hydrogen interstitial near the heterointerface of an amorphous Al2O3 film on amorphous SiO2, 5.1 Å from interface 1 in a-SiO2, bonded to 1 O for q = +1 and to 1 Si for q = -1; HISS (remark: one site in one model; shallow levels aren't counted; its depth differs with its charge); thermodynamically stable charge state with EF at the valence band maximum of amorphous Al2O3 1 e; stable charge state with the Fermi level at the conduction band minimum of a-Al2O3 -1 e